1. MoTe<sub>2</sub> in P-6m2, #187, under 2 GPa pressure: DFT (LDA) effective mass of electrons 0.43 mₑ